Simulation summary

When Ag2In2SeS3 in C2 is calculated with r²SCAN, the electronic contribution to the dielectric constant from r2SCAN is 7.01.